Computed values

formula & space group & case & functional & remark & result \\
\hline
Ge1 S1 & - & freestanding sheet & hybrid DFT (HSE06) & doubtful & electron affinity (EA) 3.8 eV \\
rhombohedral F2 O2 U1 & R-3m & freestanding sheet, 3 layers thick & rVV10+SOC & - & valence band maximum below the vacuum level 8.9 eV \\
orthorhombic Si1 Sn1 & Imm2 & neutral vacant silicon site (VSi) (site 1 of 5), supercell size: 30 atoms & DFT (r2SCAN) & - & average outward movement of the atoms coordinating the defect site -0.255 Å; maximum host-atom displacement 0.269 Å \\
tetragonal Pd9 Ti1 Y2 & P4/mmm & neutral vacant palladium site (VPd) (site 4 of 4), supercell size: 24 atoms & BLYP & - & electronic density of states near the Fermi level (within about 0.4 eV) 0.347 states/eV per atom \\
tetragonal Ag1 Au1 Ba1 Mg2 & I4mm & (100)-oriented surface, thickness t = 6.7 Å & mBEEF & - & electronic density of states near the Fermi level (within about 0.2 eV) 0.451 states/eV per atom \\
tetragonal Ga6 Mo1 Nb1 Zr8 & I-42m & - & vdW-DF3-opt2 & - & electronic density of states near the Fermi level (within about 0.4 eV) 0.957 states/eV per atom \\
tetragonal Au2 Bi1 Mg1 & P4/mmm & (110)-oriented surface, thickness t = 4.8 Å & hybrid DFT (HSE06) & - & calculated band gap 0.0 eV \\
orthorhombic Ba2 In4 Ir1 Pd1 & Amm2 & (010)-oriented surface, thickness t = 4.5 Å & DFT (r2SCAN) & - & specific surface energy 0.8 J/m2 \\
RhPt5 & P4/mmm & (110) surface, 7.8 Å film & DFT (PBEsol) & - & specific surface energy 2.3 J/m2 \\
hexagonal Ge2 Hf3 Ru3 Si1 & P-62m & - & MACE-MPA-0 (machine-learned potential) & - & mean atomic volume 16 A^3/atom \\
rhombohedral K1 Li6 O6 Ta1 & R-3m & neutral vacant tantalum site (VTa), 56-atom simulation cell, with respect to the elemental phases & SevenNet-0+D3(BJ) (machine-learned potential) & - & ΔEf 17.8 eV \\
triclinic Ge3 S8 Si1 & P1 & - & r2SCAN+D3(BJ) & - & ρ_calc 2.906 g/cm^3; nearest-neighbor distance averaged over all atoms 2.183 Å; cell parameter a 5.942 Å; b lattice parameter 6.143 Å; lattice constant c 8.053 Å; Si–neighbour distance averaged over the 4 closest atoms 2.135 Å \\